monoclinic ZrO₂ (space group P2₁/c), W on the Zr site, charge 0, spin 1, about C1 symmetry, nucleus: O with 2 Zr at 2.05 to 2.13 Å and 1 W at 2.06 Å, 2.06 Å from the atom with the most spin by DD-PBE0 on HSE06 geometries => isotropic ¹⁷O hyperfine constant A_iso 2.34 MHz, ¹⁷O anisotropic hfi parameter (A∥ − a)/2 -2.70 MHz, electric quadrupole interaction constant eQV_zz/h of O-17 -2.84 MHz, integrated spin magnetization in the atom's Voronoi volume 0.083 electrons
GaN(0001), with OH on three in four of the top Ga atoms and H2O on the rest, etch step *Ga + *OH + HF(g) + HF(g) → *Ga-F + HF(g) + H2O(g) (HF turning OH into H2O, with a second HF as the proton's relay), 1.05 nm² cell by rev-vdW-DF2//r²SCAN+rVV10 (remark: not checked against measurements; other bonds change too; the polar slab has an unscreened field; the surface is metastable, as it has a lower form) => coadsorption energy of the two molecules before reaction (negative = bound) -1.20 eV
HfZrO4 (space group Pc), Mg on Hf's site next to a vacancy of O, polar orthorhombic phase, Hf and Zr in alternate (001) planes, charge -1, spin 1/2, on the O site with 2 Hf and 1 Zr at a mean 2.11 Å, about C1 symmetry, nucleus: O with 1 Hf at 2.01 Å, 1 Zr at 2.10 Å and 1 Mg at 2.12 Å, 3.14 Å from the atom with the most spin by r²SCAN on HSE06 geometries => electric quadrupole interaction constant eQV_zz/h of O-17 0.80 MHz, integrated spin magnetization in the atom's Voronoi volume 0.041 electrons
β-Ga₂O₃, Rh on the Ga site, charge +1, spin 1/2, on the Ga site with 6 O at a mean 2.00 Å, about Cs symmetry, nucleus: O with 3 Ga at 1.90 to 2.13 Å and 1 Rh at 1.98 Å, 1.98 Å from the atom with the most spin by hybrid DFT (HSE06) => isotropic ¹⁷O hyperfine constant A_iso -1.27 MHz, ¹⁷O anisotropic hfi parameter (A∥ − a)/2 -5.39 MHz, integrated spin magnetization in the atom's Voronoi volume 0.022 electrons, l = 1 component of the spin population in the atom's PAW sphere 0.012 electrons
unmodified cobalt (0001), ordered monolayer of the carboxylic acid C12H24O3 (R-COOH → RCOO* + ½ H2, R = 11-hydroxyundecyl), areal density 4.76 nm⁻², 1-molecule supercell by r²SCAN+rVV10 on rev-vdW-DF2 geometries (remark: not checked against measurements) => reaction energy per molecule relative to the uncoated surface and gas-phase molecules (negative = favorable) -2.05 eV, bare-surface work function Φ0 5.12 eV
Si-I, complex of substitutional Au and substitutional Te, global-minimum configuration found for each charge state by hybrid DFT (HSE06) (remark: the spin is unsure) => (+/0) level relative to the valence band maximum 0.48 eV, pressure derivative of the (+1/0) level position above the valence-band maximum 2 meV/GPa, pressure derivative of the (+1/0) level depth below the conduction-band minimum -20 meV/GPa
2×1-reconstructed Ge(001), otherwise H-terminated, reaction SiHCl3(g) → SiHCl2* + Cl* (dissociative adsorption; SiHCl2 goes to the Ge atom and Cl to the Ga atom) at the two atoms of one dimer (bare Ge and bare Ga), lateral cell area of 2.56 nm² by HSE06-D3(BJ)//r²SCAN+rVV10 (remark: r2SCAN+rVV10 missed its lab check on barriers; its electronic state is in doubt) => reverse activation barrier Ea(rev) 1.42 eV
unmodified NiAl (110) surface, ordered monolayer of the phosphonic acid C2H7O3P (R-PO(OH)2 → RPO3H* + ½ H2, R = ethyl), areal density 4.33 nm⁻², 1-molecule supercell by optB88-vdW on rev-vdW-DF2 geometries (remark: not checked against measurements) => reaction energy per molecule relative to the uncoated surface and gas-phase molecules (negative = favorable) -2.68 eV
reaction C2H2* → 2 CH* on Ru/Si-terminated CsCl-type RuSi(110) precovered with 14.4 Si per nm², lateral cell area: 0.97 nm² by RPBE//rev-vdW-DF2 (remark: the surface itself rearranges; an adsorbed state may be short-lived; the barrier may be too high, as the path starts above the reactants' lowest state) => ETS − EIS, with the adsorbed reactant as initial state 1.92 eV, reverse activation barrier from the separately adsorbed products 2.95 eV
a-GaZnO (Ga:Zn = 2:1), O atom (bonded to 2 Ga and 1 Zn; to 2 Ga and 2 Zn without the defect; 3.59 Å from the defect) at an O vacancy holding two H (charge 0; as two H on metals; the missing O was bonded to 2 Ga and 2 Zn; nearest metals Zn at 1.7 Å, Ga at 2.0 Å, Ga at 2.2 Å, Zn at 2.4 Å and Zn at 3.5 Å) by DFT (r2SCAN) (remark: not checked against measurements; a learned potential made the glass; with the core hole its sign may differ) => initial-state chemical shift of the O 1s binding energy from its mean in the defect-free film 0.18 eV, initial-state ΔBE(O 1s) vs. the same atom without the defect -0.28 eV
amorphous oxide with a metal composition of In:Ga:Zn = 3:1:1, Zn atom (bonded to 5 O; 2.54 Å from the defect) at interstitial H (charge -1; as a hydroxyl; nearest metals Ga at 2.4 Å, Zn at 2.5 Å, In at 2.6 Å, In at 2.8 Å and In at 2.9 Å) by DFT (r2SCAN) (remark: such values missed their lab check; a learned potential made the glass; it may ionize in a larger cell; metals trap two of the electrons, and in HSE06 such forms are almost never as stable as charge +1; includes a lasting rearrangement of the glass) => ⁶⁷Zn quadrupole coupling constant (C_Q) -15.0 MHz, electric-field-gradient (EFG) asymmetry η 0.63
hexagonal La₂O₃ (space group P3̄m1), complex of Si on the La site and Zr on the La site, global-minimum configuration found for each charge state by hybrid DFT (HSE06) (remark: not checked against measurements) => change in defect formation energy at -1.5% volumetric strain under hydrostatic deformation, charge state +2, Fermi level at the VBM -71 meV, change in defect formation energy at +1.5% volumetric strain under hydrostatic deformation, charge state +2, Fermi level at the VBM 36 meV, formation energy at -2% (001) biaxial strain relative to the unstrained crystal, charge state +2, Fermi level at the valence band maximum -828 meV, formation energy at +2% (001) biaxial strain relative to the unstrained crystal, charge state +2, Fermi level at the valence band maximum 750 meV, formation enthalpy change of the defect in charge state +2 with uniaxial loading along [100] to -1% strain, preferred orientation, Fermi energy at the valence-band edge -5 meV, formation enthalpy change of the defect in charge state +2 with uniaxial loading along [100] to +1% strain, preferred orientation, Fermi energy at the valence-band edge 84 meV
ordered Mg₀.₁₂₅Zn₀.₈₇₅Se (space group F4̄3m), Co on the Mg site, chemically ordered alloy, growth conditions giving the lowest formation energy, Δμ(Co) = -0.13 eV, Δμ(Mg) = -2.42 eV with respect to elemental Co and Mg by r²SCAN with HSE06 band edges (remark: not converged with the cell's size; not checked against measurements) => energy of formation for net charge +1 with the electron chemical potential at the VBM -0.23 eV
surface dissociation AlH₃(N(CH₃)₃)* → AlH₃* + N(CH₃)₃* on RuAl(110) with Al/Ru termination by rev-vdW-DF2 (remark: this method missed its lab check; it probably has a faster way to split) => ETS − EIS, with the adsorbed reactant as initial state 0.72 eV, transition-state energy relative to the gas-phase reactant -2.99 eV
gaseous SbCl2(NMe2), name: dichloro(dimethylamido)antimony by binary-encounter-Bethe (BEB) theory on G0W0 levels//ωB97X-D3(BJ) (remark: this method missed its lab check) => maximum total electron-impact ionization cross section 19.7 Å²
a single Zn adatom on Ta(100) by r²SCAN+rVV10 => nearest Ta neighbor distance in the transition-state geometry of the most favorable hop 2.71 angstrom, saddle-point height over the outermost atom of the clean surface, lowest-energy hopping path 2.14 angstrom, Bader charge at the saddle point for the most favorable hop -0.25 e, size of the adatom's Hirshfeld spin moment at the activated state of the easiest hop 0.00 μB
rutile TiO₂ (space group P4₂/mnm), Co on the Ti site, net spin moment: 4 μB for charge -1, 3 μB for charge -2 by DFT (r2SCAN) (remark: the spin is unsure; a lower electronic state was found; depends on the cell's size; such energies were too low in their lab check) => vertical emission energy for radiative capture of an electron by the defect in charge state -1 0.76 eV, E_opt (vertical), electron photoionization to the conduction band from charge -2 1.94 eV
Pt (space group Fm3̄m), Br bound to a monovacancy, equilibrated vacancies, P_HBr = P_H₂ = 1 bar, provided no compound phase forms by r²SCAN+rVV10 on rescaled r²SCAN geometries (remark: not checked against measurements; run without spin, though r2SCAN would give the crystal moments) => log₁₀ solubility of Br (Br/host atomic ratio) at 100 °C -48.0, log₁₀ solubility of Br (Br/host atomic ratio) at 400 °C -28.2, log₁₀ solubility of Br (Br/host atomic ratio) at 800 °C -19.0
surface reaction SiH₂Cl₂* → SiH₂Cl* + Cl* on silicon-terminated tetragonal WSi₂(112) precovered with 4.8 CH₃/nm², lateral cell area: 1.24 nm² by RPBE//rev-vdW-DF2 (remark: the surface itself rearranges; the layer rearranges into a higher form than its reference, and a lower one may exist; the barrier may be too high, as the path starts above the reactants' lowest state) => reverse activation barrier from the separately adsorbed products 0.85 eV
2H-MoS2 (space group P63/mmc), Cl on S's site next to N on S's site, 2H polytype, at the measured lattice, charge 0, atom: Cl with 3 Mo at 2.52 Å, 1 N at 2.75 Å and 6 S at 3.18 to 3.19 Å, part of the defect by HSE06 ΔSCF on r²SCAN geometries (remark: such values missed their lab check, which had only other elements) => Cl 2p XPS chemical shift vs. Cl on the S site (q = +1) -0.95 eV
hydroxylated m-HfO₂(001) with 7.6 bridging OH/nm², band of the antisymmetric Hf-O stretch of O bonded to three Hf (the 2nd highest in wavenumber of 3 such; one mode per cell) at the reacting site before the step O-H* + (O)2HfCl2* → (O)3HfCl* + HCl (earlier: HfCl4 binds at O-H and loses Cl as HCl, then the grafted group loses Cl as HCl to another O-H; one surface proton had also moved), A_cell = 1.1 nm² by rev-vdW-DF2 => bond length averaged over the stretching bonds 2.045 angstrom
bixbyite In2O3 (space group Ia-3), Pd on In's site, charge 0, spin 1/2, on the In site with 6 O at a mean 2.18 Å, about Ci symmetry, nucleus: Pd with 6 O at 2.06 to 2.27 Å, part of the defect and with the most spin by DD-PBE0 on HSE06 geometries (remark: transition-metal guests' couplings missed their lab check; the orbital term is left out, and may be large) => anisotropic hyperfine parameter b for ¹⁰⁵Pd (A∥ = a + 2b) -36.3 MHz
wurtzite AlN, complex of Hf on the Al site and a vacant N site, charge -1, spin 1/2, about C1 symmetry, nucleus: Al with 3 N at 1.93 to 1.96 Å, 2.84 Å from the atom with the most spin by DD-PBE0 on HSE06 geometries (remark: the isotropic part lacks core polarization) => a_iso(²⁷Al) 190 MHz, axial part b of the aluminum-27 hyperfine interaction (A∥ = A_iso + 2b) 14.2 MHz
layered hexagonal (held flat) ZnO with Na on 16.7% of the cation sites and Ga on 16.7% of the cation sites, stress-free, one quasi-random Zn32Na8Ga8O48 cell by DFT (r2SCAN) (remark: not checked against measurements) => a-axis length 3.482 angstrom, unit-cell dimension along the c axis 4.401 angstrom
B3-type AlN with cation-site occupancies of 8.33% In and 8.33% Gd, fully relaxed, single Al₄₀In₄Gd₄N₄₈ SQS by DFT (r2SCAN) (remark: not checked against measurements) => total energy relative to the wurtzite structure 49.8 meV per formula unit
gas-phase abstraction Sc(MeCp)3 + CH3 → Sc(cyclo[C(CH2)CHCHCHCH])(MeCp)2 + CH4 by ωB97M-V//ωB97X-D3(BJ) => Eckart tunneling correction factor for the highest transition state at 100 °C 8.6, Eckart tunneling correction factor for the highest transition state at 200 °C 3.5, Eckart tunneling correction factor for the highest transition state at 300 °C 2.3, Eckart tunneling correction factor for the highest transition state at 400 °C 1.8
barium interstitial in amorphous Si₂N₂O, net charge 0, mean of per-cell minimum-energy sites by DFT (r2SCAN) (remark: not checked against measurements; a learned potential made the glass; the guest binds to a flaw of the glass in some cells) => solution energy relative to bulk Ba -2.02 eV, incorporation energy relative to an isolated Ba atom -4.04 eV
gas-phase ligand exchange Hf(N(CH3)2)4 + AlCl3 → Hf(N(CH3)2)3Cl + Al(N(CH3)2)Cl2 by ωB97X-D3(BJ) => r_Hf–Cl (new bond in product 1) 2.41 angstrom, MBO of the newly formed Hf–Cl bond in product 1 1.01, partial atomic charge (Hirshfeld) on Hf in product 1 0.65 e, length of the newly formed Al–N bond in the second product 1.75 angstrom, Al-N Mayer BO (bond formed, product 2) 1.25, Al Hirshfeld charge (product 2) 0.55 e
a-InZnO (In:Zn = 5:1), In atom (bonded to 5 O; 3.56 Å from the defect) at interstitial H (charge -1; as H on metal; nearest metals In at 1.8 Å, In at 1.9 Å, Zn at 2.2 Å, Zn at 3.5 Å and In at 3.5 Å) by LAK on r²SCAN geometries (remark: such values missed their lab check, which had only other elements; a learned potential made the glass; usually not the lowest form at this charge) => QCC C_Q for In-115 -239 MHz
amorphous Ga-Zn oxide (Ga:Zn = 1:5), O atom (neighbours Ga at 1.83 Å (which has 4 O), Zn at 1.90 Å (4 O), Zn at 2.09 Å (3 O); 2.58 Å from the defect) at an O vacancy with one H 2.1 Å away (charge -1; as H on metal; the missing O was bonded to 1 Ga and 2 Zn; the metals nearest to the vacant site are Ga at 1.4 Å, Zn at 1.7 Å, Zn at 1.7 Å, Zn at 2.9 Å and Ga at 3.2 Å) by DFT (r2SCAN) (remark: such values missed their lab check; a learned potential made the glass; metals trap two of the electrons, and in HSE06 such forms are almost never as stable as charge +1) => ¹⁷O C_Q 4.38 MHz, electric-field-gradient (EFG) asymmetry η 0.73
short-circuited V(001)/PbZr₀.₅Ti₀.₅O₃(001)/V(001) capacitor with a tetragonal P4mm film, 17 cation planes thick, ending in (Zr,Ti)O2, ordered alloy, bcc V strained to fit the film, abrupt single-domain model, planes counted from the interface that the polarization points away from by r²SCAN+rVV10 (remark: not checked against measurements; the electrode is strained by up to 5.3%) => LDOS at EF (cation plane 7) 0.052 per eV per cation, LDOS at EF (cation plane 8) 0.0022 per eV per cation, LDOS at EF (cation plane 9) 0.076 per eV per cation, LDOS at EF (cation plane 10) 0.0037 per eV per cation, LDOS at EF (cation plane 11) 0.12 per eV per cation, LDOS at EF (cation plane 12) 0.0066 per eV per cation
gaseous MoHCl4, name: tetrachlorohydridomolybdenum by binary-encounter-Bethe (BEB) theory on G0W0 levels//ωB97X-D3(BJ) (remark: not checked against measurements) => electron-impact ionization rate constant (Maxwellian EEDF, Te = 2 eV) 3.9e-16 m³/s, electron-impact ionization rate constant (Maxwellian EEDF, Te = 3 eV) 3.6e-15 m³/s, electron-impact ionization rate constant (Maxwellian EEDF, Te = 5 eV) 2.5e-14 m³/s, electron-impact ionization rate constant (Maxwellian EEDF, Te = 10 eV) 1.4e-13 m³/s